At the r2SCAN meta-GGA level, decohesion at a (111) layer of germanium atoms substituting for iridium in iridium (Ir) [Fm-3m] (3.91 Ge per nm² or 1 per 4 primitive cells of the plane, neutral cell, cut between atomic planes 2.22 Å apart) (remark: this method missed its lab check) shows a change in the relaxed work of separation per Ge atom (its segregation energy from the crystal to the new surface, negative if it embrittles) of -1.11 eV and a relative change in the relaxed work of separation (from the pure crystal's) of -13.8 %.